Computed values

BaLaCuS2Se [No. 63], P_{Se} defect, substitution level 1/6
functional: r2SCAN
total magnetic moment per cell: 1 μ_B
largest local spin magnetic moment μ_spin: 0.214 μ_B

NbW4Mo [Cmm2], (100) surface, 9.5 Å film
functional: r2SCAN+SOC
electron work function: 4.1 eV

Cu2SiSe3 [Imm2], (100) surface, 11.7 Å film
functional: LDA
remark: doubtful: it includes the strain energy of another functional's geometry
specific surface energy: 0.4 J m⁻²

(110) GaAsO4 surface [No. 20], film 10.0 angstroms in thickness
functional: LDA
remark: doubtful: it includes the strain energy of another functional's geometry
specific surface energy: 0.6 J m⁻²

Ti4MoC4 [No. 87]
functional: PBEsol
remark: without LO-TO splitting
top zone-centre optical mode: 699 1/cm

(10-10) Pb2CdSe3 surface [No. 164], film 7.3 angstroms in thickness
functional: HSE06
theoretical band gap: 1.5 eV

BaAuAl2Ge [No. 107], Si_{Ge} defect, substitution level 1/5
functional: PBEsol
electronic density of states near the Fermi level (within about 0.4 eV): 0.333 states/eV per atom

Na2HfI6 [No. 148], 2D slab, thickness 1 layer
functional: r2SCAN+D3(BJ)
E_form: -1.4 eV per atom